According to r2SCAN+rVV10, C3 Y2 (310) (I-43d) has a surface energy of 1.4 J/m2.
According to r2SCAN, the (010) surface of Cd15Zn16GaPTe31 (Cm) has a surface energy of 0.3 J/m2.